r2SCAN+rVV10 predicts that ZnCuTe₂ in I-42d has a first-neighbor distance r(Cu–Te) of 2.53 Å and a first-neighbor distance r(Zn–Te) of 2.62 Å.
r2SCAN+rVV10 gives C15H15N5O4 in P-1 an average electron effective mass of 19.00 m_0.
r2SCAN+rVV10 gives UBr₄F in I4/m an EFG V_zz (Br) of 12.0 ×10²¹ V/m², a Br-site field-gradient asymmetry parameter of 0.36, a magnitude of e²qQ/h at the Br site of 89.6 MHz, a highest-frequency Br NQR line of 45.8 MHz, an EFG V_zz (F) of 6.34 ×10²¹ V/m² and a F-site field-gradient asymmetry parameter of 0.00.
r2SCAN predicts that Al₄V₂Hf in I4/mmm has a volume-normalized absorption cross section of a small nanosphere in water (400–700 nm) of 14 μm²/μm³ and a volume-normalized absorption cross section of a small nanosphere in water (700–1350 nm) of 4.3 μm²/μm³.
r2SCAN gives Pd₃Sc₂ in Cmcm a bulk elastic modulus of 126 GPa.
r2SCAN gives CoFeCaAs₂ in I-4m2 an EFG V_zz (Ca) of -0.63 ×10²¹ V/m², a Ca-site field-gradient asymmetry parameter of 0.18, a magnitude of e²qQ/h at the Ca site of 0.618 MHz, a highest-frequency Ca NQR line of 0.132 MHz, an EFG V_zz (Fe) of -2.81 ×10²¹ V/m² and a Fe-site field-gradient asymmetry parameter of 0.93.
r2SCAN+U predicts that Ni₃Sb₄O₆F₆ in I-43m has an average electron effective mass of 0.55 m_0.
r2SCAN predicts that PdY₄PS₂ in P2/m has a CIELAB lightness of 65, an a* coordinate in CIELAB color space of -6, a color parameter b* of 0.00 and a chroma in the CIE L*a*b* colour space of 6.
r2SCAN gives L21 AlPd₂Sc an unscreened free-carrier plasma energy ħω_p of 5.94 eV, a lowest volume plasmon energy E_p of 12.77 eV, a plasmonic figure of merit −ε′/ε″ at 633 nm of 1.0, a solar absorptance α_s (opaque) of 38 %, a daylight transmission at 10 nm thickness of 55 % and an average interband contribution to Im(ε) in the 800–2500 nm range of 24.
r2SCAN gives Pu₃CuLi₄S₈ in R-3m an EFG V_zz (Cu) of 0.32 ×10²¹ V/m², a Cu-site field-gradient asymmetry parameter of 0.00, a magnitude of e²qQ/h at the Cu site of 1.70 MHz and a highest-frequency Cu NQR line of 0.852 MHz.
r2SCAN+rVV10 predicts that PuBr₂ in P-3m1 has an average interband contribution to Im(ε) in the 800–2500 nm range of 12.
r2SCAN gives LaEuAu2 in P21/m a magnitude of the spin contribution to the europium magnetic moment in the presence of SOC of 6.78 μB.
r2SCAN predicts that NiMnAs₄ in P2/m has a density of states at the Fermi level of 0.37 per eV per atom.
r2SCAN+U gives V2O3F in Amm2 an absolute difference between majority- and minority-spin VBM energies of 1.86 eV and an E_CBM(opposite spin) − E_CBM of 1.14 eV.
r2SCAN gives Ir₇Ti₄Si₆ in Im-3m (remark: metallic, and in good metals electrons carry most of the heat) a bulk modulus divided by modulus of rigidity of 2.19, a longitudinal acoustic velocity of 5.73 km/s, a sound velocity v_T (shear mode) of 3.05 km/s, an average elastic wave velocity v_m of 3.41 km/s, a Θ_D of 417 K and a minimum lattice thermal conductivity of 1.1 W m⁻¹ K⁻¹.
r2SCAN predicts that ordered ScAs₀.₅P₀.₅ in P4/mmm has a formation enthalpy of -1.63 eV atom⁻¹.